Computed values

V_Ga + 3H complex near the amorphous Al₂O₃/amorphous InGa₃Zn₂O₈ interface, 2.2 Å deep in a-InGa₃Zn₂O₈, measured from interface 1
functional: hybrid DFT (HSE06)
remark: one site in one model; includes a wider rearrangement of the stack; not checked against measurements
binding energy (positive if bound) relative to 3 separate atoms of interstitial H 5.5 Å into the amorphous InGa3Zn2O8 (Fermi level at the VBM of amorphous InGa3Zn2O8): -2.10 eV
binding energy (positive if bound) relative to 3 separate atoms of interstitial H 5.5 Å into the amorphous InGa3Zn2O8 (Fermi level at mid-gap of amorphous InGa3Zn2O8): 0.61 eV